First-principles data

[a search for surface states (r2SCAN+rVV10)] CaCd2P2 (calcium cadmium phosphide) [No. 164] (remark: may differ on a face or cut of like energy): calculated reach of empty surface states into the gap = 0.00 eV, calculated reach of filled surface states into the gap = 0.02 eV, calculated part of the gap that surface states fill = 0.02 eV